At the ωB97M-V//ωB97X-D3(BJ) level, gaseous MoF4 (name: molybdenum tetrafluoride) shows a molybdenum 4d content of the orbital containing the added electron in the relaxed negative ion of 76 %, a fluorine 2p content of the orbital containing the added electron in the relaxed negative ion of 20 %, an excess-electron orbital weight outside the occupied free-atom shells (relaxed anion) of 4 % and an RMS orbital radius of the additional electron in the relaxed negative ion of 1.2 Å.

At the ωB97M-V//ωB97X-D3(BJ) level, gaseous MoHF2 (name: difluorohydridomolybdenum) shows a molybdenum 4d content of the orbital containing the added electron in the relaxed negative ion of 77 %, a fluorine 2p content of the orbital containing the added electron in the relaxed negative ion of 14 %, a molybdenum 5s content of the orbital containing the added electron in the relaxed negative ion of 5 % and an RMS orbital radius of the additional electron in the relaxed negative ion of 1.4 Å.

At the ωB97M-V//ωB97X-D3(BJ) level, gaseous MoCl4(OtBu) (name: (tert-butoxo)tetrachloromolybdenum) shows a molybdenum 4d content of the orbital containing the added electron in the relaxed negative ion of 65 %, a chlorine 3p content of the orbital containing the added electron in the relaxed negative ion of 20 %, an oxygen 2p content of the orbital containing the added electron in the relaxed negative ion of 8 %, an excess-electron orbital weight outside the occupied free-atom shells (relaxed anion) of 4 % and an RMS orbital radius of the additional electron in the relaxed negative ion of 1.6 Å.

At the ωB97M-V//ωB97X-D3(BJ) level, gaseous MoO2F (name: fluorodioxomolybdenum) shows a molybdenum 4d content of the orbital containing the added electron in the relaxed negative ion of 61 %, a molybdenum 5s content of the orbital containing the added electron in the relaxed negative ion of 26 %, an oxygen 2p content of the orbital containing the added electron in the relaxed negative ion of 10 % and an RMS orbital radius of the additional electron in the relaxed negative ion of 1.5 Å.

At the ωB97M-V//ωB97X-D3(BJ) level, gaseous MoO2ClI (name: chloroiododioxomolybdenum) shows a molybdenum 4d content of the orbital containing the added electron in the relaxed negative ion of 59 %, an oxygen 2p content of the orbital containing the added electron in the relaxed negative ion of 16 %, an iodine 5p content of the orbital containing the added electron in the relaxed negative ion of 10 %, a chlorine 3p content of the orbital containing the added electron in the relaxed negative ion of 8 %, an excess-electron orbital weight outside the occupied free-atom shells (relaxed anion) of 5 % and an RMS orbital radius of the additional electron in the relaxed negative ion of 1.7 Å.

According to ωB97M-V//ωB97X-D3(BJ), gaseous MoO2FCl (name: chlorofluorodioxomolybdenum) has a molybdenum 4d content of the orbital containing the added electron in the relaxed negative ion of 61 %, an oxygen 2p content of the orbital containing the added electron in the relaxed negative ion of 16 %, a chlorine 3p content of the orbital containing the added electron in the relaxed negative ion of 8 %, a fluorine 2p content of the orbital containing the added electron in the relaxed negative ion of 6 %, an excess-electron orbital weight outside the occupied free-atom shells (relaxed anion) of 6 % and an RMS orbital radius of the additional electron in the relaxed negative ion of 1.5 Å.

At the ωB97M-V//ωB97X-D3(BJ) level, gaseous MoMe(CO) (name: carbonyl(methyl)molybdenum) (remark: a ground state's spin is unsure) shows a molybdenum 4d content of the orbital containing the added electron in the relaxed negative ion of 44 %, a carbon 2p content of the orbital containing the added electron in the relaxed negative ion of 32 %, an oxygen 2p content of the orbital containing the added electron in the relaxed negative ion of 20 %, an excess-electron orbital weight outside the occupied free-atom shells (relaxed anion) of 4 % and an RMS orbital radius of the additional electron in the relaxed negative ion of 1.7 Å.

At the ωB97M-V//ωB97X-D3(BJ) level, gaseous MoCpCl(CO)2 (name: dicarbonylchloro(cyclopentadienyl)molybdenum) shows a molybdenum 4d content of the orbital containing the added electron in the relaxed negative ion of 62 %, a carbon 2p content of the orbital containing the added electron in the relaxed negative ion of 17 %, a chlorine 3p content of the orbital containing the added electron in the relaxed negative ion of 9 %, an oxygen 2p content of the orbital containing the added electron in the relaxed negative ion of 7 % and an RMS orbital radius of the additional electron in the relaxed negative ion of 1.8 Å.

According to ωB97M-V//ωB97X-D3(BJ), gaseous MoCl4(OiPr) (name: tetrachloro(isopropoxo)molybdenum) has a molybdenum 4d content of the orbital containing the added electron in the relaxed negative ion of 66 %, a chlorine 3p content of the orbital containing the added electron in the relaxed negative ion of 22 %, an oxygen 2p content of the orbital containing the added electron in the relaxed negative ion of 6 %, an excess-electron orbital weight outside the occupied free-atom shells (relaxed anion) of 4 % and an RMS orbital radius of the additional electron in the relaxed negative ion of 1.6 Å.

At the ωB97M-V//ωB97X-D3(BJ) level, gaseous MoO(acac) (name: (acetylacetonato)oxomolybdenum) (remark: spin-contaminated) shows a molybdenum 4d content of the orbital containing the added electron in the relaxed negative ion of 75 %, a molybdenum 5s content of the orbital containing the added electron in the relaxed negative ion of 21 % and an RMS orbital radius of the additional electron in the relaxed negative ion of 1.5 Å.

According to ωB97M-V//ωB97X-D3(BJ), gaseous Mo(O2CH)3 (name: tris(formato)molybdenum) has a molybdenum 4d content of the orbital containing the added electron in the relaxed negative ion of 75 %, an oxygen 2p content of the orbital containing the added electron in the relaxed negative ion of 14 %, a molybdenum 5s content of the orbital containing the added electron in the relaxed negative ion of 5 % and an RMS orbital radius of the additional electron in the relaxed negative ion of 1.5 Å.

At the ωB97M-V//ωB97X-D3(BJ) level, gaseous MoBr(CO)2 (name: bromodicarbonylmolybdenum) shows a molybdenum 4d content of the orbital containing the added electron in the relaxed negative ion of 54 %, an oxygen 2p content of the orbital containing the added electron in the relaxed negative ion of 21 %, a carbon 2p content of the orbital containing the added electron in the relaxed negative ion of 18 %, a bromine 4p content of the orbital containing the added electron in the relaxed negative ion of 5 % and an RMS orbital radius of the additional electron in the relaxed negative ion of 1.8 Å.